First-principles data

crystal  symmetry  method  result
MnRh3Ge2  P6_3/mmc  r²SCAN  interband contribution to ε2 at 3 eV 14; interband contribution to ε2 at 5 eV 8.3
Ca2NbMoO6  P2_1/c  r2SCAN+U  first-neighbor distance r(Nb–O) 1.99 angstrom; first-neighbor distance r(Mo–O) 2.11 angstrom; first-neighbor distance r(Ca–O) 2.33 angstrom